At the DFT-r2SCAN level, ordered PbS0.5Se0.5 [R-3m, #166] shows an E_f of -0.68 eV per atom.
According to DFT-PBEsol, ordered Cs0.5Li0.5NbO3 [P4/mmm, #123] has a lowest zone-center optical phonon frequency (negative if imaginary) of -258.6 cm^-1, an ε∞ (isotropic average) of 7.008 and a zero-frequency electronic refractive index (directional average) of 2.647.
According to rev-vdW-DF2, the niobium titanium silicide NbTi2Si6 [C222, #21] has a DOS near EF (about ±0.2 eV) of 0.312 states/eV per atom.
At the DFT-PBEsol level, the sodium mercury antimonide NaHgSb [P63/mmc, #194] (remark: without LO-TO splitting) shows a highest phonon wavenumber at q = 0 (without LO–TO splitting) of 151 cm^-1.
According to SCAN, the hafnium niobium sulfide Hf3Nb2S10 [I4/mmm, #139] has a volume of 19.2 Å³ per atom.
At the MS2 level, TaIr3 intermetallic [Pm-3m, #221] (in the CrIr3 lattice) shows a DOS near EF (about ±0.2 eV) of 0.292 states/eV per atom and a ⟨vF⟩ of 7.104 10⁵ m/s.
At the vdW-DF2 level, fluorite-type CoSi2 [Fm-3m, #225] shows a DOS near EF (about ±0.2 eV) of 0.401 states/eV per atom and a ⟨vF⟩ of 6.755 10⁵ m/s.
At the DFT-PBE level, ordered Na0.5Li0.5C [Imm2, #44] (+2% biaxial strain parallel to (010)) shows a lowest zone-center optical phonon frequency (negative if imaginary) of 173.8 cm^-1.